When LiAl(CN2)2 (I-42d) is calculated with r2SCAN+D4 (remark: without LO-TO splitting), the highest optical phonon frequency at Γ is 2322 cm⁻¹.
When BaCu2O2 (I41/amd) is calculated with PBEsol, harmonic, the highest phonon frequency calculated with PBEsol is 633 cm⁻¹, the largest imaginary phonon frequency from PBEsol (shown as negative, 0 if none) is 0 cm⁻¹, the lowest zone-centre optic phonon frequency in PBEsol (negative values denote imaginary modes) is 46 cm⁻¹, the phonon band centre of the Ba sublattice (DFT-PBEsol) is 92 cm⁻¹ and the DFT-PBEsol per-axis ⟨u²⟩^(1/2) of Ba at T = 298 K is 0.108 Å.
When YCdIn2 (P4/mmm) is calculated with r²SCAN, the ρ_calc is 7.47 g cm⁻³, the energy above the convex hull of competing phases is -11 meV/atom, the cohesive energy (E_coh) is 3.00 eV/atom and the electronic density of states at the Fermi level N(EF) is 0.31 per eV per atom.
When V2ZnGa4 (P4/mbm) is calculated with r2SCAN+rVV10, the maximum plasma frequency over all directions is 1.64 eV and the plasma frequency spread Δωp (max − min) is 0.20 eV.
When WOCl4 (tungsten(VI) oxytetrachloride) (I4) is calculated with r2SCAN+rVV10, the interchain Eb is 134 meV/Å.
We ran r²SCAN on SrCu2In (R-3m) and found that its ρ_calc is 5.91 g cm⁻³, its cohesive energy (E_coh) is 3.21 eV/atom and its electronic density of states at the Fermi level N(EF) is 0.493 per eV per atom.
We ran r²SCAN on Cs2CaSiO4 (Pmn21) and found that its E_form is -2.67 eV/atom.
We ran r2SCAN+rVV10 on PtZnSn (R-3m) and found that its solar absorptance αs (flat surface) is 25 % and its plasma frequency anisotropy ωp,mid/ωp,max along the principal axes is 1.
When Al4CS4 (I-4) is calculated with r²SCAN, the ρ_calc is 2.49 g cm⁻³, the energy above the convex hull of competing phases is -55 meV/atom and the cohesive energy (E_coh) is 4.82 eV/atom.
When NaMgPdH6 (F-43m) is calculated with r²SCAN, the E_form is -0.12 eV/atom.
We ran optB86b-vdW on W2TcAsSe5 (Cm) and found that its energy above the convex hull of competing phases is 54 meV/atom.
We ran r²SCAN on LaOs3Si2 (P6/mmm) and found that its volume per atom is 16.9 Å³ per atom.